Computed values

BaCa5Te6 (space group C2/m, No. 12), lanthanum atom occupying a calcium lattice site (La_Ca), Wyckoff site 4g, x = 0, y = 0.33, z = 0
functional: hybrid DFT (HSE06)
remark: further charges may be stable
E(+/0) - E_VBM: 2.20 eV
E_CBM - E(+/0): 0.06 eV